First-principles data

Calculations on C16H13NO7Zn [P-1, no. 2] with r2SCAN+rVV10 yield an electron effective mass along a direction 5° from [001] of 3.8 m_0, an effective mass m_n* for electrons 10° away from [1−10] of 15 m_0 and an effective mass m_n* for electrons 8° away from [110] of 33 m_0.
Calculations on SnCs2S4 [C2/m, no. 12] with r2SCAN+rVV10 yield an electron effective mass along b of 0.52 m_0, an electron effective mass along a direction 4° from [001] of 0.93 m_0 and an electron effective mass at 4° from the normal to the bc plane of 3.2 m_0.